With HSE06 on r2SCAN+rVV10 geometries, we obtain for the AbC/AcB structure of antiparallel (AP) bilayer SnS$_2$ (ε$_{biaxial}$ = -4%, registry given bottom first, anions in caps) (remark: not checked against measurements) an interlayer electrostatic potential difference (top minus bottom, averaged over each layer's atoms) of -1.5 mV.
With rev-vdW-DF2 with spin-orbit coupling, we obtain for Bernal-stacked bilayer BN in the parallel Ab Bc configuration (stacking order: bottom → top, anions: uppercase) (remark: not checked against measurements) an interlayer electrostatic potential difference (top minus bottom, averaged over each layer's atoms) of 129.5 mV.
With rev-vdW-DF2 with spin-orbit coupling, we obtain for an α-In$_2$Se$_3$/α-In$_2$Se$_3$ bilayer (top layer fourfold side down, bottom layer fourfold side up, stacking AcBbA BcCaB) (P$_⊥$ = 0.5 GPa, sites bottom → top, anions uppercase) (remark: not checked against measurements; a layer's own planes slip at some shifts, so it may keep its form only by symmetry) an interlayer electrostatic potential difference (top minus bottom, averaged over each layer's atoms) of -13.1 mV.